{"compound": "initially bare Cu(111), then modified (added I: 6.1 per nm²)", "system": "recoil ejection of I from the surface, kick along the outward normal to the I atom, which has 3 I-Cu bonds to the surface and is outermost, 0.66 nm² cell at 0 K", "method": "r2SCAN molecular dynamics", "remark": "not checked against measurements; may be off, as the trajectory didn't conserve energy well", "estimated outward kinetic energy E_k retained by the iodine atom after ejection by a recoil of 3.1 eV [eV]": 0.05}